Relaxed structures from a DFT study of P substituting for Si at the coincidence interface of Pnma NiSi(010) with Ta-terminated WC-type TaN(0001)

They can include metastable forms and reference structures, such as a clean host or a free molecule. Learned potentials proposed many of the starting structures, and made any amorphous part.

A slab (N57Ni72PSi71Ta76), relaxed in r2SCAN with the first 58 atoms held:
277
Lattice="5.1101 5.5699 0 -15.3303 11.1397 0 0 0 34.4" pbc="T T F"
N -0.074 0.085 13.691
N -1.903 2.437 13.698
N 1.021 2.714 13.693
N -3.801 4.75 13.738
N -0.84 5.051 13.725
N 2.139 5.364 13.677
N 0.242 7.666 13.691
N -10.554 9.184 13.733
N -7.588 9.476 13.725
N -4.634 9.766 13.745
N -12.416 11.509 13.699
N -9.488 11.824 13.68
N -6.497 12.125 13.7
N -11.359 14.149 13.678
N -8.415 14.457 13.674
N -8.675 6.841 13.757
N -5.695 7.109 13.754
N -2.747 7.384 13.77
N -1.7 10.045 13.775
Ta 0.819 4.392 15.137
Ta 1.862 7.042 15.098
Ta -7.904 11.197 15.1
Ta -12.706 13.131 15.128
Ta -9.766 13.466 15.105
Ta -6.839 13.784 15.136
Ta -0.34 1.745 15.156
Ta -2.147 4.115 15.248
Ta 3.726 4.629 15.182
Ta -7.13 6.185 15.24
Ta -4.139 6.348 15.224
Ta -1.116 6.737 15.195
Ta -8.928 8.512 15.241
Ta -5.986 8.781 15.188
Ta -3.072 9.076 15.245
Ta -0.087 9.301 15.15
Ta -13.846 10.562 15.159
Ta -10.824 10.837 15.226
Ta -4.951 11.445 15.183
Si 2.403 5.701 17.246
Ni -6.505 12.171 17.19
Ni 1.123 1.718 17.268
Si -0.159 3.743 17.339
Ni 0.737 7.537 17.307
Si -10.601 8.76 17.346
Si -7.922 10.109 17.319
Si -12.514 11.301 17.301
Si -9.82 14.911 17.269
Ni -1.857 2.303 17.388
Si -2.525 5.937 17.367
Si -5.017 9.732 17.426
Si -2.6 10.581 17.409
Ni -8.991 12.522 17.361
Ni -11.563 13.456 17.361
Si -5.064 4.278 17.529
Ni -9.11 6.964 17.486
Ni -4.237 7.472 17.526
Ni -6.747 7.99 17.485
Ni -1.676 8.162 17.463
Ta -0.317 1.745 6.503
Ta -5.16 3.798 6.535
Ta -2.203 4.093 6.522
Ta 0.757 4.385 6.508
Ta 3.72 4.674 6.5
Ta -7.036 6.136 6.544
Ta -4.082 6.434 6.541
Ta -1.127 6.73 6.529
Ta 1.832 7.024 6.513
Ta -8.913 8.476 6.529
Ta -5.958 8.771 6.54
Ta -3.004 9.069 6.544
Ta -13.758 10.533 6.501
Ta -10.797 10.822 6.509
Ta -7.837 11.114 6.519
Ta -4.88 11.408 6.534
Ta -12.685 13.173 6.5
Ta -9.722 13.462 6.502
Ta -6.761 13.753 6.513
N -0.049 0.083 7.968
N -1.935 2.432 7.981
N 1.026 2.723 7.971
N -3.819 4.775 8.005
N -0.861 5.069 7.99
N 2.1 5.362 7.974
N -8.652 6.82 8.007
N -5.698 7.114 8.014
N -2.743 7.412 8.011
N 0.214 7.707 7.996
N -10.532 9.165 7.986
N -7.575 9.456 7.998
N -4.619 9.752 8.011
N -1.666 10.049 8.014
N -12.418 11.513 7.97
N -9.458 11.803 7.977
N -6.498 12.096 7.99
N -11.344 14.153 7.967
N -8.382 14.444 7.972
Ta -0.329 1.746 9.38
Ta -5.173 3.797 9.415
Ta -2.214 4.092 9.402
Ta 0.746 4.385 9.384
Ta 3.705 4.677 9.376
Ta -7.054 6.139 9.427
Ta -4.097 6.434 9.424
Ta -1.139 6.729 9.409
Ta 1.821 7.023 9.387
Ta -8.934 8.484 9.41
Ta -5.976 8.777 9.42
Ta -3.021 9.071 9.427
Ta -13.776 10.539 9.378
Ta -10.817 10.83 9.387
Ta -7.858 11.123 9.395
Ta -4.899 11.416 9.414
Ta -12.701 13.177 9.376
Ta -9.742 13.469 9.376
Ta -6.782 13.762 9.39
N -0.055 0.083 10.824
N -1.933 2.433 10.835
N 1.021 2.723 10.825
N 2.099 5.359 10.825
N -10.544 9.173 10.845
N -12.426 11.514 10.828
N -9.472 11.806 10.831
N -6.507 12.104 10.843
N -11.352 14.155 10.82
N -8.393 14.45 10.824
N -3.821 4.771 10.866
N -0.863 5.066 10.85
N -8.66 6.827 10.871
N -5.705 7.114 10.878
N -2.748 7.409 10.876
N 0.211 7.704 10.85
N -7.586 9.46 10.856
N -4.627 9.754 10.872
N -1.673 10.048 10.881
Ta -0.326 1.747 12.269
Ta -5.168 3.787 12.303
Ta -2.205 4.087 12.304
Ta 0.754 4.381 12.273
Ta 3.706 4.676 12.266
Ta -7.055 6.138 12.331
Ta -4.094 6.426 12.326
Ta -1.135 6.72 12.303
Ta 1.832 7.02 12.264
Ta -8.935 8.492 12.311
Ta -5.978 8.777 12.313
Ta -3.019 9.066 12.332
Ta -13.778 10.54 12.269
Ta -10.822 10.831 12.289
Ta -7.861 11.127 12.272
Ta -4.901 11.421 12.305
Ta -12.703 13.177 12.261
Ta -9.748 13.473 12.253
Ta -6.784 13.772 12.279
Si -0.548 1.057 18.811
Ni 3.724 4.476 18.806
Si 2.018 2.973 18.88
Ni -14.132 10.656 18.912
Si -7.938 13.863 18.866
Si -3.296 3.023 19.016
Ni -1.584 4.531 19.007
Ni 0.969 5.108 18.959
Si -0.664 6.732 18.995
Ni -11.56 10.014 19.03
Si -10.639 12.148 18.977
Ni -4.05 5.274 19.215
Si -5.765 6.767 19.158
Si -8.236 8.354 19.185
Si -3.153 8.531 19.219
Ni -6.535 10.002 19.183
Si -5.622 12.185 19.239
Ni -1.45 10.079 19.283
Ni -9.004 10.613 19.261
Ni -3.973 10.688 19.323
Ni -1.575 2.326 20.532
Si 2.676 5.699 20.519
Ni -11.706 13.509 20.538
Ni 1.028 1.659 20.553
Si 0.105 3.832 20.61
Si -12.585 11.316 20.61
Si -10.014 15.006 20.554
Ni 0.985 7.247 20.69
Ni -9.134 12.823 20.682
Si -2.397 5.775 20.78
Ni -1.538 7.94 20.824
Si -10.07 9.373 20.767
Si -7.459 11.274 20.844
Ni -6.632 13.47 20.814
Si -4.96 3.884 20.851
Si -7.483 5.743 20.933
Ni -9.191 7.215 20.919
Ni -4.101 7.26 20.888
Ni -6.648 7.916 20.937
Si -4.986 9.435 20.915
Si -0.591 1.072 22.206
Si 1.995 2.923 22.215
Ni 3.664 4.455 22.205
Si -3.109 2.923 22.338
Ni -1.432 4.447 22.348
Ni 1.107 5.112 22.275
Ni -14.219 10.729 22.259
Si -10.81 12.26 22.276
Si -8.259 14.133 22.346
Si -0.558 6.649 22.43
Ni -11.677 10.056 22.355
Ni -9.14 10.72 22.372
Ni -3.976 5.127 22.499
Si -8.245 8.53 22.548
Si -3.104 8.522 22.533
Si -5.7 12.201 22.526
Si -5.663 6.638 22.573
Ni -6.555 10.022 22.584
Ni -1.419 10.021 22.574
Ni -3.992 10.695 22.574
Ni 1.025 1.676 23.913
Ni -1.498 2.313 23.916
Si 2.699 5.638 23.938
Ni -11.786 13.523 23.933
Si -10.109 15.062 23.936
Si 0.185 3.833 23.966
Ni 1.075 7.212 24.029
Si -12.593 11.341 23.987
Ni -9.246 12.883 23.977
Si -2.339 5.718 24.103
Si -10.133 9.449 24.052
Si -7.624 11.354 24.097
Ni -6.698 13.527 24.107
Si -4.899 3.866 24.21
Ni -9.223 7.247 24.163
Ni -4.023 7.228 24.184
Ni -6.63 7.894 24.231
Ni -1.459 7.912 24.185
Si -4.945 9.414 24.247
Si -7.485 5.725 24.264
Si -0.643 0.988 25.511
Ni -14.195 10.75 25.544
Si -2.925 2.869 25.627
Ni 3.616 4.388 25.616
Ni 1.157 5.015 25.636
Ni -6.682 10.07 25.646
Ni -1.316 4.465 25.651
Ni -9.21 10.7 25.664
Si -10.726 12.423 25.658
Si -8.309 14.192 25.681
Si 1.931 2.755 25.786
Si -0.413 6.612 25.824
Si -8.326 8.561 25.819
Si -3.073 8.594 25.797
Ni -11.707 10.167 25.768
Ni -4.002 10.78 25.803
Si -5.797 12.181 25.779
Ni -3.893 5.082 25.894
Si -5.568 6.646 25.893
Ni -1.326 10.069 25.995
Ni 1.439 7.053 27.24
Ni 0.716 1.343 27.304
Ni -9.392 7.298 27.309
Ni -1.455 7.891 27.318
Ni -6.563 8.102 27.294
Si -12.546 11.623 27.348
Ni -6.88 13.455 27.306
Ni -11.573 13.751 27.341
Si 0.074 3.623 27.429
Si -7.531 6.078 27.398
Ni -4.017 7.327 27.39
Si -4.714 3.549 27.466
Si -2.272 5.829 27.454
Si -10.21 9.373 27.458
Si -7.892 11.351 27.468
Si -10.3 15.807 27.501
Si 2.325 4.808 27.64
Ni -2.401 3.623 27.733
Ni -10.261 11.594 27.746
Ni -3.176 9.629 27.828
Ni -5.744 10.796 27.792
Si -1.49 1.499 27.861
Si -9.202 13.611 27.887
P -5.03 8.934 28.587

A slab (N57Ni72PSi71Ta76), relaxed in r2SCAN with the first 58 atoms held:
277
Lattice="5.1101 5.5699 0 -15.3303 11.1397 0 0 0 34.4" pbc="T T F"
N -0.074 0.085 13.691
N -1.903 2.437 13.698
N 1.021 2.714 13.693
N -3.801 4.75 13.738
N -0.84 5.051 13.725
N 2.139 5.364 13.677
N 0.242 7.666 13.691
N -10.554 9.184 13.733
N -7.588 9.476 13.725
N -4.634 9.766 13.745
N -12.416 11.509 13.699
N -9.488 11.824 13.68
N -6.497 12.125 13.7
N -11.359 14.149 13.678
N -8.415 14.457 13.674
N -8.675 6.841 13.757
N -5.695 7.109 13.754
N -2.747 7.384 13.77
N -1.7 10.045 13.775
Ta 0.819 4.392 15.137
Ta 1.862 7.042 15.098
Ta -7.904 11.197 15.1
Ta -12.706 13.131 15.128
Ta -9.766 13.466 15.105
Ta -6.839 13.784 15.136
Ta -0.34 1.745 15.156
Ta -2.147 4.115 15.248
Ta 3.726 4.629 15.182
Ta -7.13 6.185 15.24
Ta -4.139 6.348 15.224
Ta -1.116 6.737 15.195
Ta -8.928 8.512 15.241
Ta -5.986 8.781 15.188
Ta -3.072 9.076 15.245
Ta -0.087 9.301 15.15
Ta -13.846 10.562 15.159
Ta -10.824 10.837 15.226
Ta -4.951 11.445 15.183
Si 2.403 5.701 17.246
Ni -6.505 12.171 17.19
Ni 1.123 1.718 17.268
Si -0.159 3.743 17.339
Ni 0.737 7.537 17.307
Si -10.601 8.76 17.346
Si -7.922 10.109 17.319
Si -12.514 11.301 17.301
Si -9.82 14.911 17.269
Ni -1.857 2.303 17.388
Si -2.525 5.937 17.367
Si -5.017 9.732 17.426
Si -2.6 10.581 17.409
Ni -8.991 12.522 17.361
Ni -11.563 13.456 17.361
Si -5.064 4.278 17.529
Ni -9.11 6.964 17.486
Ni -4.237 7.472 17.526
Ni -6.747 7.99 17.485
Ni -1.676 8.162 17.463
Ta -0.317 1.745 6.504
Ta -5.16 3.797 6.535
Ta -2.203 4.093 6.522
Ta 0.757 4.385 6.508
Ta 3.72 4.674 6.5
Ta -7.036 6.136 6.544
Ta -4.082 6.434 6.542
Ta -1.127 6.73 6.529
Ta 1.832 7.024 6.513
Ta -8.913 8.476 6.529
Ta -5.958 8.771 6.54
Ta -3.004 9.069 6.544
Ta -13.758 10.533 6.501
Ta -10.796 10.822 6.509
Ta -7.837 11.113 6.519
Ta -4.88 11.408 6.535
Ta -12.685 13.173 6.5
Ta -9.722 13.462 6.502
Ta -6.761 13.753 6.514
N -0.048 0.083 7.969
N -1.935 2.432 7.981
N 1.026 2.723 7.971
N -3.819 4.775 8.005
N -0.861 5.069 7.99
N 2.1 5.362 7.974
N -8.652 6.82 8.007
N -5.698 7.114 8.014
N -2.743 7.412 8.011
N 0.214 7.707 7.996
N -10.532 9.165 7.986
N -7.575 9.456 7.999
N -4.619 9.752 8.011
N -1.666 10.049 8.014
N -12.418 11.513 7.971
N -9.458 11.803 7.977
N -6.498 12.096 7.99
N -11.344 14.153 7.967
N -8.382 14.444 7.972
Ta -0.329 1.746 9.38
Ta -5.173 3.797 9.415
Ta -2.214 4.091 9.402
Ta 0.746 4.385 9.385
Ta 3.705 4.677 9.376
Ta -7.054 6.139 9.427
Ta -4.097 6.434 9.424
Ta -1.139 6.729 9.409
Ta 1.821 7.023 9.388
Ta -8.934 8.484 9.41
Ta -5.976 8.777 9.421
Ta -3.021 9.071 9.427
Ta -13.776 10.539 9.378
Ta -10.817 10.83 9.388
Ta -7.858 11.123 9.395
Ta -4.899 11.416 9.414
Ta -12.701 13.177 9.376
Ta -9.742 13.469 9.376
Ta -6.782 13.762 9.39
N -0.055 0.083 10.825
N -1.933 2.433 10.835
N 1.021 2.723 10.825
N 2.099 5.359 10.825
N -10.544 9.173 10.845
N -12.426 11.514 10.828
N -9.472 11.806 10.831
N -6.507 12.104 10.843
N -11.352 14.155 10.82
N -8.392 14.45 10.824
N -3.821 4.771 10.867
N -0.863 5.066 10.851
N -8.66 6.827 10.871
N -5.705 7.114 10.878
N -2.748 7.409 10.877
N 0.211 7.704 10.851
N -7.586 9.46 10.856
N -4.627 9.754 10.873
N -1.673 10.047 10.881
Ta -0.326 1.747 12.269
Ta -5.168 3.787 12.303
Ta -2.205 4.087 12.304
Ta 0.755 4.381 12.273
Ta 3.706 4.676 12.267
Ta -7.055 6.138 12.331
Ta -4.093 6.426 12.326
Ta -1.135 6.72 12.303
Ta 1.833 7.02 12.264
Ta -8.935 8.492 12.311
Ta -5.978 8.777 12.313
Ta -3.019 9.065 12.332
Ta -13.778 10.54 12.27
Ta -10.822 10.831 12.289
Ta -7.861 11.127 12.272
Ta -4.901 11.421 12.305
Ta -12.703 13.176 12.261
Ta -9.748 13.473 12.254
Ta -6.784 13.772 12.279
Si -0.546 1.052 18.801
Ni 3.731 4.473 18.802
Si 2.021 2.978 18.872
Ni -14.126 10.656 18.907
Si -7.916 13.854 18.857
Si -3.303 3.03 19.013
Ni -1.59 4.534 19.008
Ni 0.962 5.113 18.952
Si -0.673 6.736 18.996
Ni -11.551 10.012 19.03
Si -10.634 12.144 18.971
Ni -4.059 5.28 19.215
Si -5.767 6.777 19.166
Si -8.232 8.348 19.192
Si -3.162 8.524 19.228
Ni -6.532 9.996 19.183
Si -5.616 12.183 19.24
Ni -1.458 10.081 19.287
Ni -8.999 10.608 19.26
Ni -3.972 10.685 19.327
Ni 1.033 1.656 20.535
Ni -1.58 2.326 20.515
Si 2.675 5.703 20.502
Ni -11.698 13.505 20.528
Si -10.001 14.995 20.54
Si 0.103 3.827 20.595
Si -12.575 11.317 20.604
Ni 0.977 7.246 20.677
Ni -9.122 12.817 20.67
Si -2.418 5.776 20.783
Ni -1.552 7.941 20.83
Si -10.056 9.375 20.777
Si -7.451 11.265 20.846
Ni -6.622 13.466 20.819
Si -4.973 3.887 20.853
Si -7.485 5.742 20.946
Ni -9.188 7.212 20.935
Ni -4.116 7.262 20.913
Si -4.987 9.437 20.924
Ni -6.647 7.916 20.952
Si -0.589 1.067 22.181
Si 1.997 2.927 22.19
Ni 3.671 4.452 22.178
Ni 1.108 5.11 22.249
Ni -14.214 10.729 22.236
Si -3.12 2.921 22.321
Ni -1.44 4.435 22.329
Ni -11.67 10.056 22.348
Si -10.787 12.259 22.27
Si -8.256 14.128 22.339
Si -0.569 6.626 22.408
Ni -9.118 10.72 22.39
Ni -3.996 5.126 22.509
Si -5.704 12.19 22.528
Si -5.684 6.645 22.618
Si -8.232 8.529 22.565
Si -3.123 8.512 22.565
Ni -6.549 10.022 22.599
Ni -1.436 10.022 22.582
Ni -4.002 10.685 22.601
Ni 1.023 1.683 23.882
Ni -1.497 2.307 23.887
Si 0.183 3.832 23.935
Si 2.71 5.634 23.908
Ni -11.784 13.534 23.903
Si -10.098 15.061 23.915
Ni 1.074 7.185 23.995
Si -12.602 11.361 23.951
Ni -9.23 12.882 23.982
Si -2.353 5.705 24.092
Ni -1.467 7.876 24.146
Si -10.13 9.474 24.058
Ni -6.689 13.532 24.087
Si -4.895 3.824 24.189
Ni -9.228 7.243 24.163
Ni -4.042 7.226 24.246
Si -7.581 11.339 24.163
Si -7.514 5.688 24.318
Ni -6.656 7.889 24.305
Si -4.991 9.437 24.309
Si -0.632 1 25.484
Ni -14.195 10.758 25.521
Si -2.925 2.827 25.607
Ni -1.316 4.435 25.62
Ni 3.628 4.402 25.583
Ni 1.164 5.001 25.601
Si -10.749 12.457 25.648
Ni -11.721 10.201 25.71
Ni -9.21 10.775 25.678
Si -8.298 14.205 25.656
Si 1.939 2.76 25.755
Si -0.404 6.587 25.787
Si -8.425 8.638 25.795
Si -3.037 8.589 25.805
Si -5.77 12.265 25.797
Ni -3.88 5.017 25.891
Si -5.636 6.497 25.898
Ni -1.264 9.939 25.91
Ni -6.689 10.057 25.881
Ni -4.058 10.762 25.896
Ni 1.446 7.011 27.23
Ni -6.876 7.764 27.199
Ni 0.742 1.356 27.278
Ni -3.999 7.224 27.253
Ni -1.407 7.819 27.333
Si -12.514 11.631 27.344
Ni -6.872 13.576 27.308
Ni -11.598 13.803 27.332
Si 0.064 3.611 27.401
Si -2.243 5.779 27.426
Ni -9.404 7.501 27.412
Si -4.706 3.508 27.474
Si -5.186 9.167 27.492
Si -10.269 9.54 27.481
Si -7.945 11.519 27.53
Si -10.326 15.861 27.495
Si 2.32 4.776 27.615
Ni -2.389 3.578 27.71
Si -1.477 1.461 27.839
Ni -10.236 11.74 27.79
Ni -3.043 9.577 27.857
Ni -5.776 11.258 27.871
Si -9.195 13.751 27.922
P -7.974 6.08 28.114

A slab (N57Ni72PSi71Ta76), relaxed in r2SCAN with the first 58 atoms held:
277
Lattice="5.1101 5.5699 0 -15.3303 11.1397 0 0 0 34.4" pbc="T T F"
N -0.074 0.085 13.691
N -1.903 2.437 13.698
N 1.021 2.714 13.693
N -3.801 4.75 13.738
N -0.84 5.051 13.725
N 2.139 5.364 13.677
N 0.242 7.666 13.691
N -10.554 9.184 13.733
N -7.588 9.476 13.725
N -4.634 9.766 13.745
N -12.416 11.509 13.699
N -9.488 11.824 13.68
N -6.497 12.125 13.7
N -11.359 14.149 13.678
N -8.415 14.457 13.674
N -8.675 6.841 13.757
N -5.695 7.109 13.754
N -2.747 7.384 13.77
N -1.7 10.045 13.775
Ta 0.819 4.392 15.137
Ta 1.862 7.042 15.098
Ta -7.904 11.197 15.1
Ta -12.706 13.131 15.128
Ta -9.766 13.466 15.105
Ta -6.839 13.784 15.136
Ta -0.34 1.745 15.156
Ta -2.147 4.115 15.248
Ta 3.726 4.629 15.182
Ta -7.13 6.185 15.24
Ta -4.139 6.348 15.224
Ta -1.116 6.737 15.195
Ta -8.928 8.512 15.241
Ta -5.986 8.781 15.188
Ta -3.072 9.076 15.245
Ta -0.087 9.301 15.15
Ta -13.846 10.562 15.159
Ta -10.824 10.837 15.226
Ta -4.951 11.445 15.183
Si 2.403 5.701 17.246
Ni -6.505 12.171 17.19
Ni 1.123 1.718 17.268
Si -0.159 3.743 17.339
Ni 0.737 7.537 17.307
Si -10.601 8.76 17.346
Si -7.922 10.109 17.319
Si -12.514 11.301 17.301
Si -9.82 14.911 17.269
Ni -1.857 2.303 17.388
Si -2.525 5.937 17.367
Si -5.017 9.732 17.426
Si -2.6 10.581 17.409
Ni -8.991 12.522 17.361
Ni -11.563 13.456 17.361
Si -5.064 4.278 17.529
Ni -9.11 6.964 17.486
Ni -4.237 7.472 17.526
Ni -6.747 7.99 17.485
Ni -1.676 8.162 17.463
Ta -0.317 1.745 6.503
Ta -5.16 3.798 6.535
Ta -2.203 4.093 6.522
Ta 0.757 4.385 6.508
Ta 3.72 4.674 6.5
Ta -7.036 6.136 6.544
Ta -4.082 6.434 6.541
Ta -1.127 6.73 6.529
Ta 1.832 7.024 6.513
Ta -8.913 8.476 6.529
Ta -5.958 8.771 6.539
Ta -3.004 9.069 6.544
Ta -13.758 10.533 6.501
Ta -10.797 10.822 6.509
Ta -7.837 11.114 6.519
Ta -4.88 11.408 6.534
Ta -12.685 13.173 6.5
Ta -9.722 13.462 6.502
Ta -6.761 13.753 6.513
N -0.049 0.083 7.968
N -1.935 2.432 7.981
N 1.026 2.723 7.971
N -3.819 4.775 8.004
N -0.861 5.069 7.99
N 2.1 5.362 7.974
N -8.652 6.82 8.007
N -5.698 7.115 8.014
N -2.743 7.412 8.011
N 0.214 7.707 7.996
N -10.532 9.165 7.986
N -7.576 9.456 7.998
N -4.62 9.752 8.011
N -1.666 10.049 8.014
N -12.418 11.513 7.97
N -9.458 11.803 7.977
N -6.498 12.096 7.99
N -11.344 14.153 7.967
N -8.382 14.444 7.972
Ta -0.329 1.746 9.38
Ta -5.173 3.797 9.414
Ta -2.214 4.092 9.402
Ta 0.745 4.385 9.384
Ta 3.705 4.677 9.376
Ta -7.054 6.139 9.427
Ta -4.097 6.434 9.424
Ta -1.139 6.729 9.409
Ta 1.821 7.023 9.387
Ta -8.934 8.484 9.41
Ta -5.976 8.777 9.42
Ta -3.021 9.071 9.427
Ta -13.776 10.539 9.377
Ta -10.817 10.83 9.387
Ta -7.858 11.123 9.395
Ta -4.899 11.416 9.414
Ta -12.701 13.177 9.376
Ta -9.742 13.469 9.376
Ta -6.782 13.762 9.39
N -0.055 0.083 10.824
N -1.933 2.433 10.835
N 1.021 2.723 10.824
N 2.099 5.359 10.825
N -10.544 9.173 10.845
N -12.426 11.514 10.828
N -9.472 11.806 10.831
N -6.507 12.104 10.843
N -11.352 14.155 10.82
N -8.393 14.45 10.824
N -3.821 4.771 10.866
N -0.863 5.066 10.85
N -8.66 6.827 10.87
N -5.705 7.114 10.878
N -2.748 7.409 10.876
N 0.211 7.704 10.85
N -7.586 9.46 10.856
N -4.627 9.754 10.872
N -1.673 10.048 10.881
Ta -0.326 1.747 12.268
Ta -5.168 3.787 12.303
Ta -2.205 4.087 12.304
Ta 0.754 4.381 12.273
Ta 3.706 4.676 12.266
Ta -7.055 6.138 12.331
Ta -4.094 6.426 12.326
Ta -1.135 6.72 12.303
Ta 1.833 7.02 12.264
Ta -8.935 8.492 12.311
Ta -5.978 8.777 12.313
Ta -3.019 9.066 12.332
Ta -13.778 10.54 12.269
Ta -10.822 10.831 12.288
Ta -7.861 11.127 12.272
Ta -4.901 11.421 12.305
Ta -12.703 13.177 12.261
Ta -9.748 13.473 12.253
Ta -6.784 13.772 12.279
Si -0.546 1.055 18.806
Ni 3.728 4.475 18.802
Si 2.019 2.975 18.876
Ni -14.128 10.657 18.909
Si -7.919 13.857 18.856
Si -3.302 3.025 19.015
Ni -1.589 4.532 19.005
Ni 0.966 5.11 18.954
Si -0.666 6.733 18.993
Ni -11.552 10.015 19.03
Si -10.635 12.146 18.974
Ni -4.058 5.278 19.215
Si -5.769 6.774 19.163
Si -8.233 8.35 19.19
Si -3.16 8.529 19.223
Ni -6.533 10.001 19.184
Si -5.615 12.188 19.24
Ni -1.456 10.082 19.286
Ni -9 10.61 19.259
Ni -3.973 10.688 19.326
Ni 1.031 1.657 20.544
Ni -1.578 2.326 20.522
Si 2.672 5.7 20.51
Ni -11.7 13.508 20.531
Si -10.005 15.002 20.545
Si 0.105 3.83 20.601
Si -12.577 11.318 20.607
Ni 0.978 7.246 20.688
Ni -9.125 12.822 20.673
Si -4.969 3.886 20.85
Si -2.409 5.777 20.776
Ni -1.546 7.941 20.824
Si -10.058 9.378 20.776
Si -7.454 11.273 20.844
Ni -6.624 13.471 20.815
Si -7.487 5.74 20.945
Ni -9.188 7.216 20.935
Ni -4.112 7.262 20.9
Ni -6.648 7.916 20.95
Si -4.987 9.44 20.923
Si -0.592 1.068 22.189
Si 1.995 2.926 22.2
Ni 3.667 4.454 22.187
Ni -14.214 10.731 22.246
Si -3.119 2.928 22.327
Ni -1.436 4.439 22.326
Ni 1.102 5.109 22.27
Si -10.793 12.263 22.272
Si -8.256 14.133 22.34
Si -0.566 6.635 22.416
Ni -11.671 10.059 22.352
Ni -9.122 10.723 22.388
Ni -3.988 5.126 22.498
Si -3.112 8.515 22.543
Si -5.701 12.201 22.529
Si -5.68 6.637 22.596
Si -8.236 8.533 22.565
Ni -6.55 10.027 22.593
Ni -1.427 10.02 22.588
Ni -3.998 10.69 22.603
Ni 1.021 1.681 23.888
Ni -1.504 2.311 23.894
Si 2.702 5.635 23.917
Ni -11.785 13.533 23.912
Si -10.102 15.066 23.923
Si 0.163 3.833 23.96
Ni 1.076 7.204 24.011
Si -12.593 11.351 23.974
Ni -9.232 12.887 23.983
Si -2.342 5.698 24.09
Si -10.138 9.484 24.062
Si -7.585 11.355 24.143
Ni -6.691 13.546 24.095
Si -4.886 3.851 24.212
Ni -9.223 7.244 24.177
Ni -4.035 7.212 24.193
Ni -1.461 7.893 24.166
Si -7.511 5.694 24.306
Ni -6.643 7.884 24.282
Si -4.968 9.41 24.277
Si -0.649 0.996 25.489
Ni -14.198 10.767 25.527
Si -2.91 2.833 25.629
Ni 3.616 4.397 25.59
Ni 1.156 5.001 25.616
Ni -1.325 4.464 25.674
Ni -9.202 10.768 25.673
Si -10.743 12.46 25.651
Si -8.309 14.217 25.666
Si 1.935 2.752 25.757
Si -0.415 6.581 25.782
Si -3.048 8.549 25.793
Si -8.379 8.659 25.764
Ni -6.645 10.086 25.804
Ni -11.71 10.199 25.765
Si -5.793 12.257 25.779
Ni -3.876 5.038 25.921
Si -5.6 6.548 25.906
Ni -4.066 10.742 25.904
Ni -1.306 9.973 25.964
Ni 1.434 7.016 27.229
Ni -6.772 7.956 27.156
Ni 0.712 1.35 27.283
Ni -3.972 7.227 27.321
Ni -9.345 7.404 27.305
Si -12.559 11.645 27.346
Ni -6.868 13.563 27.306
Ni -11.604 13.794 27.336
Si 0.097 3.603 27.396
Ni -1.421 7.725 27.362
Si -4.743 3.47 27.461
Si -7.589 5.974 27.519
Si -5.082 9.253 27.546
Si -10.202 9.463 27.485
Si -10.328 15.852 27.494
Si 2.336 4.786 27.629
P -2.341 5.77 27.55
Si -8.011 11.502 27.569
Ni -2.417 3.613 27.74
Si -1.495 1.494 27.842
Ni -10.293 11.678 27.763
Ni -2.952 9.487 27.886
Ni -5.866 11.271 27.854
Si -9.232 13.71 27.885
